formula	symmetry	system	theory	remark	result
alpha-quartz SiO2	P3221	Sn on Si's site next to interstitial H, charge +1	r²SCAN	such values missed their lab check	initial-state shift in O 1s core-electron binding energy (ΔCEBE) from its perfect-crystal value, for a single atom 1.0 Å from the defect center 3.27 eV; initial-state shift in O 1s core-electron binding energy (ΔCEBE) from its perfect-crystal value, for a single atom 2.0 Å from the defect center 1.30 eV; initial-state shift in O 1s core-electron binding energy (ΔCEBE) from its perfect-crystal value, for a single atom 2.7 Å from the defect center 1.29 eV; initial-state shift in O 1s core-electron binding energy (ΔCEBE) from its perfect-crystal value, for a single atom 2.8 Å from the defect center 1.27 eV; initial-state shift in O 1s core-electron binding energy (ΔCEBE) from its perfect-crystal value, for a single atom 3.0 Å from the defect center 1.26 eV; initial-state shift in O 1s core-electron binding energy (ΔCEBE) from its perfect-crystal value, for a single atom 3.2 Å from the defect center 1.14 eV
corundum (aluminum oxide)	-	palladium substitutional on aluminum (Pd_{Al}), q = -3	r²SCAN	such values missed their lab check	initial-state chemical shift of the O 1s binding energy with respect to the defect-free host, averaged over 3 atoms located 2.1 Å from the center of the defect -2.02 eV; average initial-state O 1s core-level shift (CLS, binding-energy scale) from pristine bulk for 3 atoms in the shell 2.8 Å from the defect center, lower in value of the shell's 2 environments -2.15 eV; mean O 1s BE shift vs. defect-free bulk in the initial-state approximation (3 atoms 2.8 Å from the defect centre, higher-valued of 2 groups at this distance) -1.02 eV; initial-state shift in O 1s core-electron binding energy (ΔCEBE) from its perfect-crystal value, for a single atom 4.2 Å from the defect center -1.56 eV
IGZO	P2/m, no. 10	tungsten substitutional on indium neighboring a lithium substitutional on zinc (W_{In}–Li_{Zn}), row-ordered Ga/Zn, charge state +2, at the In site coordinated by 6 O (2.15–2.21 Å)	r²SCAN	such values missed their lab check	initial-state shift in O 1s core-electron binding energy (ΔCEBE) from its perfect-crystal value, for a single atom 0.9 Å from the defect center 1.49 eV; initial-state shift in O 1s core-electron binding energy (ΔCEBE) from its perfect-crystal value, for a single atom 2.0 Å from the defect center -0.06 eV; initial-state O 1s core-level binding-energy shift relative to the perfect crystal (single atom 2.4 Å from the defect center, lower value of the 2 inequivalent sites at that distance) 0.97 eV; O 1s BE(defective) − BE(pristine), initial state only, single atom, higher-valued of 2 kinds of site at 2.4 Å from the defect centre 1.22 eV; initial-state shift in O 1s core-electron binding energy (ΔCEBE) from its perfect-crystal value, for a single atom 2.8 Å from the defect center -0.04 eV; O 1s EB(defective) − EB(pristine), initial state only, single atom, 3rd highest value of 3 kinds of site at 3.1 Å from the defect centre -0.10 eV
HfZrO4	Pc	C on O's site next to C on O's site, polar orthorhombic phase, Hf and Zr in alternate (001) planes, charge +2, on the O site with 2 Hf at 2.04 to 2.13 Å and 1 Zr at 2.17 Å and the O site with 2 Hf at 2.04 to 2.14 Å and 1 Zr at 2.17 Å	r²SCAN	such values missed their lab check	initial-state shift in O 1s core-electron binding energy (ΔCEBE) from its perfect-crystal value, for a single atom 2.5 Å from the defect center 0.30 eV; initial-state shift in O 1s core-electron binding energy (ΔCEBE) from its perfect-crystal value, for a single atom 2.6 Å from the defect center 0.29 eV; initial-state shift in O 1s core-electron binding energy (ΔCEBE) from its perfect-crystal value, for a single atom 2.7 Å from the defect center 0.27 eV; initial-state shift in O 1s core-electron binding energy (ΔCEBE) from its perfect-crystal value, for a single atom 2.8 Å from the defect center 0.62 eV; initial-state shift in O 1s core-electron binding energy (ΔCEBE) from its perfect-crystal value, for a single atom 3.0 Å from the defect center 0.30 eV; initial-state shift in O 1s core-electron binding energy (ΔCEBE) from its perfect-crystal value, for a single atom 3.4 Å from the defect center 0.41 eV